DFT results

1. F3 N4 Sr8 (#12): DFT (r2SCAN) heat of formation -1.71 eV atom⁻¹
2. D-type erbium(III) sulfide: r2SCANh heat of formation -2.43 eV atom⁻¹
3. Ag1 Ca1 Y1 (#107): DFT (r2SCAN) heat of formation -0.16 eV atom⁻¹
4. Co1 K2 O12 Te3 (#166): DFT (r2SCAN) heat of formation -1.26 eV atom⁻¹
5. Hf1 Rh1 Ru1 Sn1 (#119): DFT (r2SCAN) heat of formation -0.72 eV atom⁻¹
6. rock salt niobium carbide: r2SCAN0 heat of formation -0.70 eV atom⁻¹ [experimental value: formation enthalpy -33.7 kcal/mol (B1, 298 K)]
7. manganese mononitride (#194): DFT (r2SCAN) heat of formation -0.58 eV atom⁻¹
8. Ti3GeC2 MAX phase: r2SCAN0 heat of formation -0.98 eV atom⁻¹